Computed values

crystal	space group	case	theory	remark	formation energy [eV]
Ti2TaMo2	No. 166	neutral Mo-on-Ta antisite defect, vs. pure elements, 35 atoms/cell	HSE06 hybrid DFT	doubtful: it includes the strain energy of another functional's geometry	0.41